crystal; symmetry; functional; cell volume per atom [A^3/atom]
K₃LiSi₄; P2₁/c; r²SCAN; 30.2